silanol-terminated SiO$_{2}$(101) in the α-cristobalite structure, α$_{OH}$ = 4.9 OH/nm² (single silanols only), reaction O-H* + SiCl4 → O-SiCl3* + HCl (first ligand exchange), A = 1.63 nm² per surface cell by rev-vdW-DF2//r2SCAN+rVV10 (remark: r2SCAN+rVV10 missed its lab check on barriers) => barrier height referenced to the adsorbed state 0.86 eV, ΔE$_{TS}$ with reactants at infinite separation as reference 0.51 eV, reverse barrier height with respect to the products in their adsorbed state 1.34 eV, overall reaction barrier, maximum energy rise from any state to a subsequent state, including product desorption 0.86 eV